DFT results

O3* dissociation to O2* + O* at the (100) surface of iridium by r²SCAN+rVV10//rev-vdW-DF2 (remark: the same calculation in rev-vdW-DF2 missed its lab check; it probably has a faster way to split; no saddle, as the path falls straight to the products; a reactant or product has no intact minimum) => top of the proposed energy profile, with the gas-phase reactant as the zero of energy -3.48 eV